When the mean line of the regular Ge atoms inside the amorphous GeO2 in a stack of GeO2/Ge(001) stack is calculated with PBEsol on HSE06 geometries (remark: one small model of the interface), the standard deviation of the site-resolved initial-state Ge 2p XPS shifts is 0.16 eV.